{"compound": "am-In2O3", "system": "O atom (bonded to 3 In at 2.03 to 2.07 Å), defect-free, quenched sample 6", "method": "r²SCAN", "remark": "such values missed their lab check; a learned potential made the glass", "¹⁷O C_Q [MHz]": 5.44, "EFG tensor asymmetry": 0.36}
{"compound": "Al3InP4", "space_group": "P-43m", "system": "nickel at the indium position (Ni_{In}), an ordered alloy", "method": "DD-RSH-CAM", "remark": "less sure for a partly filled d or f shell; this method missed its lab check", "acceptor ionization energy (0/-1) [eV]": 0.30, "(0/-1) charge transition level below the CBM [eV]": 2.25}
{"compound": "short-circuited capacitor of tetragonal P4mm PbTiO3 (001) between a SrO-terminated SrRuO3(001) bottom electrode and an Ir(001) top electrode", "system": "17 cation planes thick, ending in TiO2, cubic perovskite SrRuO3 and fcc Ir strained to fit the film, abrupt single-domain model, polarized away from the top interface", "method": "r2SCAN+rVV10", "remark": "not checked against measurements; carriers spilled into the film in r2SCAN+rVV10, so barriers and fields reflect a pinned band edge, not the interface", "out-of-plane electric field in the film (negative when opposite to the polarization) [MV/cm]": -2.8}
{"compound": "a-SiO2 with a surface Si-CH3 concentration of 4.1 × 10¹⁴ cm⁻²", "system": "etch step (*O)2Si(CH3)2 + HF(g) + NH3(g) → (*O)SiF(CH3)2 + *OH + NH3(g) (HF breaking the Si-O back bond, with NH3 as the proton's relay), at the Si that starts bonded to O at 1.64, O at 1.65, C at 1.84 and C at 1.85 Å, whose 1.64 Å bond breaks, 1.45 nm² cell", "method": "r2SCAN+rVV10", "remark": "one patch of a glass that a learned potential made; one site of one small amorphous model", "zero-point energy correction to the barrier relative to the adsorbed reactant [eV]": 0.07, "ZPE(TS) − ZPE(separated reactants) [eV]": 0.22, "E_coads(with ZPE) − E_coads(without ZPE) for both molecules before reaction [eV]": 0.16}